Calculated properties

- Nb2AlC in #160: PET-OMat-S (machine-learned potential) formation energy -0.5 eV per atom
- ordered Cd0.25Zn0.75Se0.25S0.5Te0.25 in #8: OFR2 volume 23 Å³ per atom
- Ag3Pd in #221: DFT (r2SCAN) (remark: doubtful) density of states within about 0.2 eV of the Fermi level 0.247 states/eV per atom, mean Fermi velocity 9.818 10⁵ m/s
- POF in #1: rVV10 volume 16 Å³ per atom
- GaAl5Sb3As3 in #156: PET-OMAD-S (machine-learned potential) lowest optical phonon at the zone centre (negative if imaginary) 33.51 cm⁻¹, mean lattice thermal conductivity at 300 K 19.78 W/(m K), lattice thermal conductivity across the c axis at 300 K 21.94 W/(m K), lattice thermal conductivity along the c axis at 300 K 15.44 W/(m K), mean lattice thermal conductivity at 300 K with a single isotope of each element 20.01 W/(m K)
- ordered Sn2ZnSe0.5Te2.5 in #156: DFT (PBEsol) (remark: without LO-TO splitting) highest zone-center phonon 140 cm⁻¹
- Sr5Mg in #187: HSEsol+SOC density of states within about 0.2 eV of the Fermi level 1.091 states/eV per atom
- Cs2HgSnSe4 in #82: DFT (PBEsol) computed smallest direct gap 0.896 eV
- BaWF6 in #225, -1% strain applied along the [001] axis: SevenNet-l3i5 (machine-learned potential) energy relative to the unstrained cell 0.906 meV/atom, uniaxial stress, positive in tension -1.200 GPa
- CsTlO2 in #166: SevenNet-0 (machine-learned potential) formation energy -0.9 eV per atom
- Ca6Sn2O in #225: DFT (PBEsol) shear modulus (Hill average) 37.50 GPa, Young's modulus (Hill average) 87.40 GPa, elastic constant C11 84.77 GPa, elastic constant C12 22.89 GPa, elastic constant C44 42.65 GPa, Poisson's ratio (Hill average) 0.165
- Hf3Al2B4 in R32, -0.8% uniaxial strain along [1-100]: BEEF-vdW density of states within about 0.2 eV of the Fermi level 0.136 states/eV per atom, energy relative to the unstrained cell 0.709 meV/atom, uniaxial stress, positive in tension -2.286 GPa